Computed values

Li$_4$Na$_2$AsSb (Pmm2) | TASK | electron effective mass: 0.80 electron masses
BaSrZrPdO6 (F-43m) | hybrid DFT (HSE06) (remark: doubtful) | electron effective mass: 0.39 electron masses
ZnCdMg$_2$TeSe$_3$ (Pmm2) | DFT (PBEsol) | electron effective mass: 0.13 electron masses
Mg6SeSTe4 (C2/m) | r²SCAN+rVV10 (remark: doubtful) | electron effective mass: 0.26 electron masses
Pb$_3$GeSe$_4$ (P4/mmm) | DFT (r2SCAN) | electron effective mass: 0.15 electron masses
ordered In$_{0.2}$Ga$_{0.8}$P (Imm2) | DFT (r2SCAN) (remark: doubtful) | electron effective mass: 0.33 electron masses
lutetium indium aluminum oxide LuInAl$_2$O$_6$ (P$\bar{3}$m1) | DFT (PBEsol) | electron effective mass: 0.37 electron masses
SrCaSeTe (R3m) | SCAN+rVV10 | electron effective mass: 0.37 electron masses
magnesium cadmium zinc telluride Mg$_2$CdZnTe$_4$ (P$\bar{4}$m2) | SCAN | electron effective mass: 0.15 electron masses
Cs2La2ZnCdS6 (Amm2) | r²SCAN+D4 | electron effective mass: 0.40 electron masses
Hg$_4$Mg$_2$Se$_3$S$_3$ (P1) | hybrid DFT (HSE06) | electron effective mass: 0.13 electron masses
Cu$_2$Rb$_2$SSe (Amm2) | DFT (r2SCAN) | electron effective mass: 0.39 electron masses
Sn$_4$SrSe$_3$S$_2$ (Immm) | DFT (r2SCAN) (remark: doubtful) | electron effective mass: 0.18 electron masses
KRbSeS (P3m1) | rMS-RPBEl | electron effective mass: 0.48 electron masses
beryllium mercury zinc telluride BeHgZnTe$_3$ (Imm2) | GAM | electron effective mass: 0.06 electron masses
Cr$_3$VSeS$_5$ (P1) | DFT (r2SCAN) (remark: not the ground state) | electron effective mass: 1.83 electron masses